compound  system  theory  remark  result
a-In-Zn-O (cation ratio In:Zn = 1:3)  Zn atom (bonded to 4 O; 2.75 Å from the defect) (the lower in coupling of 2 such) at interstitial H (charge -1; as a hydroxyl; nearest metals Zn at 2.4 Å, Zn at 2.4 Å, Zn at 2.7 Å, Zn at 2.8 Å and Zn at 2.9 Å)  r²SCAN  such values missed their lab check; a learned potential made the glass; it may ionize in a larger cell; metals trap two of the electrons, and in HSE06 such forms are almost never as stable as charge +1; includes a lasting rearrangement of the glass  quadrupole coupling C_Q of ⁶⁷Zn 15.6 MHz; field-gradient asymmetry η 0.43
amorphous Ga-Zn oxide (Ga:Zn = 1:2)  Zn atom (bonded to 4 O; 3.87 Å from the defect) at an O vacancy holding two H (charge 0; as two H on metals; the missing O was bonded to 4 Zn; nearest metals Zn at 1.6 Å, Zn at 1.8 Å, Zn at 2.3 Å, Zn at 2.6 Å and Zn at 3.4 Å)  HSE06 on r2SCAN geometries  such values missed their lab check; a learned potential made the glass  quadrupole coupling C_Q of ⁶⁷Zn 27.2 MHz
amorphous In-Ga-Zn-O (In:Ga:Zn = 2:1:3)  Zn atom (bonded to 5 O; 3.38 Å from the defect) at an O vacancy holding one H (charge -1; as H on metal; the missing O was bonded to 2 In and 2 Zn; nearest metals Zn at 1.7 Å, In at 1.8 Å, Zn at 2.0 Å, In at 2.4 Å and In at 3.5 Å)  LAK on r2SCAN geometries  such values missed their lab check; a learned potential made the glass; it may ionize in a larger cell; metals trap two of the electrons, and in HSE06 such forms are almost never as stable as charge +1  quadrupole coupling C_Q of ⁶⁷Zn -16.4 MHz
amorphous In-Ga-Zn-O (In:Ga:Zn = 1:4:1)  Zn atom (bonded to 4 O; 3.17 Å from the defect) at an O vacancy holding two H (charge 0; as two H on metals; the missing O was bonded to 1 In, 1 Ga and 1 Zn; nearest metals Zn at 2.1 Å, Ga at 2.2 Å, In at 2.6 Å, Ga at 2.8 Å and Zn at 3.1 Å)  LAK on r2SCAN geometries  such values missed their lab check; a learned potential made the glass  quadrupole coupling C_Q of ⁶⁷Zn 31.5 MHz
a-Ga-Zn-O (cation ratio Ga:Zn = 1:1)  Zn atom (bonded to 4 O; 3.92 Å from the defect) at an O vacancy with one H 2.4 Å away (charge -1; as H on metal; the missing O was bonded to 1 Ga and 2 Zn; the metals nearest to the vacant site are Ga at 1.4 Å, Zn at 1.6 Å, Zn at 1.7 Å, Ga at 3.3 Å and Ga at 3.4 Å)  HSE06 on r2SCAN geometries  such values missed their lab check; a learned potential made the glass; metals trap two of the electrons  quadrupole coupling C_Q of ⁶⁷Zn -8.3 MHz
a-Ga-Zn-O (cation ratio Ga:Zn = 1:5)  Zn atom (bonded to 3 O; to 4 O without the defect; 1.77 Å from the defect) at an O vacancy (charge 0; the missing O was bonded to 4 Zn; nearest metals Zn at 1.3 Å, Zn at 1.7 Å, Zn at 1.8 Å, Zn at 2.9 Å and Zn at 3.5 Å)  HSE06 on r2SCAN geometries  such values missed their lab check; a learned potential made the glass  quadrupole coupling C_Q of ⁶⁷Zn -9.9 MHz
a-In-Zn-O (cation ratio In:Zn = 1:2)  Zn atom (bonded to 4 O; 3.42 Å from the defect) at an O vacancy (charge 0; the missing O was bonded to 4 Zn; nearest metals Zn at 1.4 Å, Zn at 1.6 Å, Zn at 1.7 Å, Zn at 2.3 Å and Zn at 3.1 Å)  r²SCAN  such values missed their lab check; a learned potential made the glass  quadrupole coupling C_Q of ⁶⁷Zn -6.1 MHz; field-gradient asymmetry η 0.73
amorphous Ga-Zn oxide (Ga:Zn = 5:1)  Zn atom (neighbours O at 1.93, 1.95 and 1.97 Å; H at 1.64 Å; nearest metal Ga at 2.92 Å; 1.64 Å from the defect) at an O vacancy with one H 2.2 Å away (charge -1; as H on metal; the missing O was bonded to 2 Ga and 1 Zn; the metals nearest to the vacant site are Ga at 1.4 Å, Ga at 1.6 Å, Zn at 2.4 Å, Ga at 2.7 Å and Zn at 3.1 Å)  LAK on r2SCAN geometries  such values missed their lab check; a learned potential made the glass; metals trap two of the electrons  quadrupole coupling C_Q of ⁶⁷Zn -13.7 MHz; field-gradient asymmetry η 0.54
amorphous In-Zn oxide (In:Zn = 1:1)  Zn atom (neighbours O at 1.88, 1.90 and 2.03 Å; H at 1.65 Å; nearest metal Zn at 2.90 Å; 1.65 Å from the defect) at an O vacancy holding one H (charge +1; as H on metal; the missing O was bonded to 1 In and 2 Zn; nearest metals Zn at 1.8 Å, In at 2.1 Å, Zn at 2.4 Å, Zn at 3.4 Å and Zn at 3.5 Å)  r²SCAN  such values missed their lab check; a learned potential made the glass; the structure isn't a minimum in HSE06  quadrupole coupling C_Q of ⁶⁷Zn -20.9 MHz; field-gradient asymmetry η 0.78
amorphous In-Ga-Zn-O (In:Ga:Zn = 3:1:1)  Zn atom (bonded to 4 O; 2.25 Å from the defect) at interstitial H (charge +1; as a hydroxyl; nearest metals Zn at 2.2 Å, In at 2.4 Å, In at 2.6 Å, Ga at 2.6 Å and In at 2.9 Å)  HSE06 on r2SCAN geometries  such values missed their lab check; a learned potential made the glass  quadrupole coupling C_Q of ⁶⁷Zn 21.7 MHz
amorphous In-Zn oxide (In:Zn = 2:1)  Zn atom (bonded to 4 O; 3.72 Å from the defect) at an O vacancy with one H 3.7 Å away (charge -1; as H on metal; the missing O was bonded to 1 In and 2 Zn; the metals nearest to the vacant site are Zn at 1.7 Å, In at 1.8 Å, Zn at 1.8 Å, Zn at 3.0 Å and In at 3.4 Å)  HSE06 on r2SCAN geometries  such values missed their lab check; a learned potential made the glass; it may ionize in a larger cell; metals trap two of the electrons, and in HSE06 such forms are almost never as stable as charge +1  quadrupole coupling C_Q of ⁶⁷Zn 20.2 MHz
amorphous InGaZnO4 cooled from the melt at 3 K/ps  Zn atom (bonded to 4 O; 2.89 Å from the defect) at an O vacancy (charge +2; the missing O was bonded to 1 In and 1 Ga; nearest metals In at 2.3 Å, Zn at 2.9 Å, Ga at 3.1 Å, In at 3.2 Å and In at 3.3 Å)  r²SCAN  such values missed their lab check; a learned potential made the glass; includes a lasting rearrangement of the glass  quadrupole coupling C_Q of ⁶⁷Zn -17.2 MHz; field-gradient asymmetry η 0.72
a-In-Zn-O (cation ratio In:Zn = 1:5)  Zn atom (bonded to 4 O; 3.59 Å from the defect) at interstitial H (charge -1; as a hydroxyl; nearest metals Zn at 2.5 Å, Zn at 2.5 Å, Zn at 2.5 Å, Zn at 2.6 Å and Zn at 3.1 Å)  HSE06 on r2SCAN geometries  such values missed their lab check; a learned potential made the glass; it may ionize in a larger cell; metals trap two of the electrons, and in HSE06 such forms are almost never as stable as charge +1  quadrupole coupling C_Q of ⁶⁷Zn -17.4 MHz
amorphous In-Ga-Zn oxide (In:Ga:Zn = 2:1:2)  Zn atom (bonded to 4 O; 2.92 Å from the defect) at an O vacancy (charge 0; the missing O was bonded to 2 In and 1 Zn; nearest metals In at 1.7 Å, In at 1.9 Å, Zn at 2.0 Å, Zn at 2.9 Å and Ga at 3.6 Å)  r²SCAN  such values missed their lab check; a learned potential made the glass  quadrupole coupling C_Q of ⁶⁷Zn 14.7 MHz; field-gradient asymmetry η 0.76
a-In-Zn-O (cation ratio In:Zn = 5:1)  Zn atom (bonded to 4 O; 2.90 Å from the defect) at interstitial H (charge -1; as a hydroxyl; nearest metals In at 2.6 Å, In at 2.6 Å, In at 2.7 Å, Zn at 2.9 Å and In at 2.9 Å)  HSE06 on r2SCAN geometries  such values missed their lab check; a learned potential made the glass; it may ionize in a larger cell; metals trap two of the electrons, and in HSE06 such forms are almost never as stable as charge +1; includes a lasting rearrangement of the glass  quadrupole coupling C_Q of ⁶⁷Zn 20.0 MHz
a-Ga-Zn-O (cation ratio Ga:Zn = 2:1)  Zn atom (bonded to 4 O; 2.88 Å from the defect) at an O vacancy (charge +2; the missing O was bonded to 3 Ga; nearest metals Ga at 2.3 Å, Ga at 2.4 Å, Ga at 2.7 Å, Zn at 2.9 Å and Ga at 3.1 Å)  LAK on r2SCAN geometries  such values missed their lab check; a learned potential made the glass; includes a lasting rearrangement of the glass  quadrupole coupling C_Q of ⁶⁷Zn 16.0 MHz